DFT results

the ligand-exchange equilibrium [Si(H2SiO4)(OH)3]⁻ + H4SiO4 ⇌ [Si(H2SiO4)(H3SiO4)(OH)2]⁻ + H2O in water (ligand, in any protonation state: silicate) was studied in r2SCAN-D4/SMD//B3LYP-D4 with 12 explicit outer waters (remark: not checked against measurements, and ωB97M-V/SMD's mean absolute error on binding constants is 1.8 log units), where its log10 of the equilibrium constant at 25 °C equals 2.9.

Within r2SCAN-D4/SMD//B3LYP-D4 with 12 explicit outer waters, the exchange equilibrium [HfCl2(OH)4]^2- + Cl^- + H^+ <=> [HfCl3(OH)3]^2- + H2O in aqueous medium (remark: not checked against measurements, and ωB97M-V/SMD's mean absolute error on binding constants is 1.8 log units) is found to have a log10 of the equilibrium constant at 25 °C of 1.5.

the exchange equilibrium [PtCl3(OH)3]^2- + Cl^- + H^+ <=> [PtCl4(OH)2]^2- + H2O in aqueous medium was studied in r2SCAN-D4/SMD//B3LYP-D4 with 12 explicit outer waters (remark: not checked against measurements, and ωB97M-V/SMD's mean absolute error on binding constants is 1.8 log units), where its log10 of the equilibrium constant at 25 °C equals 3.7.

Within ωB97M-V/SMD//B3LYP-D4 with 12 explicit outer waters, the reaction [Si(OH)4] + C2H5NO2 ⇌ [Si(C2H4NO2)(OH)3] + H2O in aqueous solution (ligand, in any protonation state: glycinate) (remark: not checked against measurements, and ωB97M-V/SMD's mean absolute error on binding constants is 1.8 log units) is found to have a log10 of the equilibrium constant at 25 °C of -7.5 and a standard Gibbs energy of reaction at 25 °C of 42.8 kJ/mol.

Within PBE0-D3(BJ)/SMD//B3LYP-D4 with 12 explicit outer waters, the aqueous equilibrium [PtCl2(OH)2(H2O)2] + Cl⁻ + H⁺ ⇌ [PtCl3(OH)(H2O)2] + H2O (remark: not checked against measurements, and ωB97M-V/SMD's mean absolute error on binding constants is 1.8 log units) is found to have a log10 of the equilibrium constant at 25 °C of 4.4.

the reaction [As(OH)3] + C2H5NO2 ⇌ [As(C2H4NO2)(OH)2] + H2O in aqueous solution (ligand, in any protonation state: glycinate) was studied in DLPNO-CCSD(T)/CBS//B3LYP-D4 plus ωB97M-V/SMD solvation with no outer waters (remark: not checked against measurements, and ωB97M-V/SMD's mean absolute error on binding constants is 8.1 log units), where its log10 of the equilibrium constant at 25 °C equals -6.4.